GGA-PBEsol gives α-NaS (biaxially strained by +1.6% in the (0001) plane) a m_e* of 0.37 m_e.